{"compound": "ZrPd6Ga", "space_group": "P4/mmm", "system": "Cu-on-Pd substitution (next to 2 Ga, 8 Pd and 2 Zr), on 1 of 24 sublattice sites", "method": "r2SCAN", "lattice constant a [Å]": 3.953, "lattice constant c [Å]": 7.809, "mean distance from the doped site to its 12 nearest neighbours [Å]": 2.752, "change in volume per atom [%]": -0.584}
{"compound": "AgZnGaTe3", "space_group": "Cm", "method": "HSE06", "volume [Å³ per atom]": 30}
{"compound": "YSc3Al4N8", "space_group": "Cm", "system": "neutral Al vacancy (site 4 of 4), 48 atoms per supercell, pure elements as reference", "method": "r²SCAN+D3(BJ)", "formation energy [eV]": 8.0}
{"compound": "BaRuPtO6 (11-20)", "space_group": "P312", "system": "d_slab = 10.5 Å", "method": "r²SCAN+rVV10", "computed band gap [eV]": 0.3}